compound, space group, system, functional, remark, result
O-site Cl in amorphous In-Zn mixed oxide ([In]:[Zn] = 1:1), -, "O site originally coordinated by Zn (1.97 Å) and three In (2.17, 2.17 and 2.22 Å)", HSE06, a learned potential made the glass; not checked against measurements; one site in one model, "reaction energy of filling the O vacancy (negative if favourable) (from ½Cl2, charge 0 when empty and +1 when filled, Fermi level at the conduction band minimum) -2.20 eV; reaction energy of filling the O vacancy (negative if favourable) (from ½Cl2, charge +2 when empty and +1 when filled, Fermi level at the conduction band minimum) -1.59 eV"
amorphous InGaZnO4 (cooled at 3 K/ps), -, "In atom (bonded to 5 O; 3.06 Å from the defect) at interstitial H (charge +1; as a hydroxyl; nearest metals Ga at 2.3 Å, Ga at 2.6 Å, In at 2.8 Å, In at 3.1 Å and In at 3.1 Å)", HSE06 on r2SCAN geometries, "such values missed their lab check, which had only other elements; a learned potential made the glass; the sign means little, as η is near 1", quadrupole coupling C_Q of ¹¹⁵In 207 MHz
Cl/Si(001)-(2×1) with ε∥ = −1.5%, -, "reaction SiH4(g) + Cl* → H* + SiH3Cl(g) (exchange with a surface group; the two bonds swap partners) at a surface Si atom, periodic surface cell, 2.29 nm²", transition-state theory on rev-vdW-DF2//r2SCAN+rVV10, not checked against measurements, "log10 of the rate of crossing the barrier in s⁻¹ (from the gas at 1 Torr, per free site, 400 °C) -8.2; log10 of the rate of crossing the barrier in s⁻¹ (from the gas at 1 Torr, per free site, 600 °C) -5.6; log10 of the rate of crossing the barrier in s⁻¹ (from the gas at 1 Torr, per free site, 800 °C) -3.9; log10 of the rate of crossing the barrier in s⁻¹ (from the gas at 1 Torr, per free site, 1000 °C) -2.8"
RuAl(110) bearing 4.0 Br per nm² on the terrace, -, "etch step *AlBr2 + *Br → AlBr3(g) (the Al is an adatom, and takes Br from the terrace), 1.00 nm^2 surface supercell", r2SCAN+rVV10, not checked against measurements; its electronic state is in doubt; r2SCAN+rVV10's magnetism here may be an artefact, reverse barrier (from the adsorbed products) 0.05 eV
Cu substituting for Rh at the Σ3 (112)[1-10] symmetric tilt grain boundary in CsCl-type RhAl, -, one solute atom per 0.87 nm², r2SCAN, not checked against measurements, Rice-Wang change in the work of separation per solute atom (negative if embrittling) (solute at its most stable site on either fracture surface) -0.50 eV; change in the work of separation per area (solute at its most stable site on either fracture surface) -0.09 J/m²; free-surface segregation energy from a substitutional site in bulk RhAl (negative if bound) (solute at its most stable site on either fracture surface) -1.25 eV
the third transition state in the aqueous oxidation of the Ge-H bond of GeF3-H by HO2⁻, -, "3 further explicit waters, etchant at 1 mol/L, multistep oxidation; at this point: Ge-O forms", ωB97M-V/SMD//B3LYP-D4, -, Ge-H Wiberg bond order (bond to the leaving group) 0.85; intrinsic atomic orbital charge on the central Ge 1.56 e; intrinsic atomic orbital charge on the leaving H -0.14 e; Ge-O Wiberg bond order (forming bond) 0.06
aqueous-phase reaction between HF and Sn(OH)3(OSnF(OH)2) producing SnF2(OH)2 and Sn(OH)4, -, "undissociated species, c = 1 mol/L, pure H2O as implicit solvent only", DLPNO-CCSD(T)/CBS//B3LYP-D4 plus ωB97M-V/SMD solvation, checked against only a few measurements; the continuum hydrates HF too weakly, Gibbs energy of reaction at 25 °C -18.9 kJ/mol
clean (001) surface of silicon with 2×1 periodicity, -, "reaction C2H2(g) → C2H2* (addition to dangling bonds; one C atom bonds to each site) at neighbouring atoms of two dimers in one row (bare Ge and bare Ge), periodic surface cell, 2.36 nm²", transition-state theory on r2SCAN+rVV10, "this method missed its lab check on barriers; a state with two lone dangling bonds may have a lower, spin-polarized form", "log10 of the rate constant of crossing the barrier in s⁻¹ (from the adsorbed state, 800 °C) 11.0; log10 of the rate constant of crossing the barrier in s⁻¹ (from the adsorbed state, 1000 °C) 11.1"
Ni substituting for Si at the asymmetric 104° grain boundary (2 -3 5)/(-1 0 -1) in MnP-type NiSi, -, "lowest-energy configuration found, 3.16 antisites/nm²", PBEsol + Landauer transport, the same calculation in r2SCAN missed its lab check on pure metals' clean boundaries; a lower structure may exist; may not be converged, specific resistance 1.75 fΩ m²; mean electron reflection probability (incident from the (2 -3 5) grain) 49.7 %; mean electron reflection probability (incident from the (-1 0 -1) grain) 53.5 %; Landauer conductance per area 0.2940 ×10¹⁵ S/m²
a-SiO2 with an OH site density of 4.1 sites/nm², -, "reaction O-H* + SiMe2(nOct)(NMe2) → O-SiMe2(nOct)* + HNMe2 (SiMe2(nOct)(NMe2) = (dimethylamino)dimethyl(octyl)silane), simulation cell cross-section 2.90 nm²", optB88-vdW//r2SCAN+rVV10, not checked against measurements; one patch of a glass that a learned potential made; the gaseous product is hardly bound there; the slab has a lower form, reaction energy (from the separated reactants to the adsorbed products) -1.03 eV
Au, No. 225, "free-standing 4.05 nm thick (111) film, d = 17 ML, current parallel to [1-21], T = 300 K", PBEsol on rescaled r2SCAN geometries, not checked against measurements, ballistic conductance per width 43.7 G₀/nm; ballistic conductance per cross-sectional area 0.846 ×10¹⁵ S/m²; ratio to the bulk's ballistic conductance per area 0.958; ratio to the bulk's conductivity (at the same constant relaxation time) 0.942
gas-phase reaction InBr3(py) → InBr3 + pyridine, -, py: pyridine, PBE0-D3(BJ), -, In-N distance to the leaving ligand in the reactant 2.266 Å; total Wiberg-Mayer bond order to the leaving ligand 0.40; relaxed force constant of the bond that breaks 106 N/m; Bader charge on the leaving ligand in the reactant 0.15 e; electronic dissociation energy to unrelaxed fragments 152 kJ/mol